| Formula | Case | Theory | Remark | ΔE_vac (adsorbate-covered minus adsorbate-free surface) [eV] |
|---|---|---|---|---|
| hydroxylated α-cristobalite SiO2(101) (single silanols, 4.9 OH/nm²) | intact adsorbed GeCl2, 0.61 nm⁻² coverage | r2SCAN on r2SCAN+rVV10 geometries | - | 0.10 |
| F/a-Al2O3 at 7.2 F atoms nm⁻² | intact adsorbed SiF4, 0.90 nm⁻² coverage | r2SCAN on r2SCAN+rVV10 geometries | one small patch, and a learned potential made the glass; the surface is metastable, as it has a lower form; at best metastable, as a reacted form is lower; a bond of the surface opens | 0.06 |
| hydroxyl-covered monoclinic HfO2(-111) with OH densities of 2.3 nm⁻² (terminal) and 2.3 nm⁻² (bridging) | intact adsorbed CO, 0.76 nm⁻² coverage | r2SCAN on r2SCAN+rVV10 geometries | - | -0.29 |